DFT results

Q: What does ωB97X-D3(BJ) give for gaseous Cu(acac)(PH3) (name: (acetylacetonato)(phosphine)copper)?
A: The copper–oxygen distance (centre to ligand) is 1.969 Å, the d(Cu–P) is 2.152 Å, the angle between two Cu–O bonds is 97 deg, the O-Cu-P bond angle (min.) is 131 deg and the largest O–Cu–P bond angle is 132 deg.

Q: What does ωB97X-D3(BJ) give for the product complex of the gas-phase silylation Cu(acac)2 + SiH4 → Cu(SiH3)(acac) + Hacac (doublet; Hacac: acetylacetone (enol), acac: acetylacetonate)?
A: The scissile Cu–O bond distance is 2.09 Å, the MBO of the Cu–O bond that breaks in the reaction is 0.28, the scissile H–Si bond distance is 4.15 Å, the MBO of the H–Si bond that breaks in the reaction is 0.00, the Cu-Si internuclear distance for the bond formed in going from reactants to products is 2.33 Å and the Mayer bond index of the Cu-Si bond that the reaction creates is 0.88.

Task: estimate the ωB97X-D3(BJ) result for gaseous Cu(OEt)⁻ (doublet, anion of: ethoxocopper).
Answer: d(Cu–O) 1.892 Å

Task: estimate the ωB97X-D3(BJ) result for gaseous Cu(OMe)2⁻ (singlet, anion of: dimethoxocopper).
Answer: copper–oxygen distance (centre to ligand) 1.843 Å and angle between two Cu–O bonds 176 deg